Compound; System; Functional; Remark; Result
HfF4(100) facet; reaction Hf* + F* + Hacnac(g) → Hf(acnac)* + HF(g) (acnac = 4-iminopent-2-en-2-olate) at a top Hf atom (originally bonded to 6 F), surface unit cell of 1.52 nm²; HSE06-D3(BJ)//r2SCAN+rVV10; not checked against measurements; reaction energy of the ligand's uptake -1.17 eV
clean Si(111)-2×2 with adatoms; band of the Si-H stretch of SiH bonded to three Si (one mode per cell) at the reacting site after the step GeH4(g) → GeH3* + H* (at an adatom and the nearest rest atom (bare Si and bare Si)), 1.5 nm² cell; PBEsol; "not checked against measurements; the product may have lower forms"; infrared intensity (per cell, field normal to the surface) 4.8 km/mol